First-principles data

At the DFT (r2SCAN) level, La6O8(O2) (C2/m, #12) shows a theoretical least direct gap of 3.78 eV.